Computed values

HSE06+D3(BJ) predicts that a neutral O vacancy (next to 2 Bi) in BaBi4O6Cl2 (space group I4/mmm) (26-atom cell) has a density of states within about 0.4 eV of the Fermi energy of 0.084 states/eV per atom.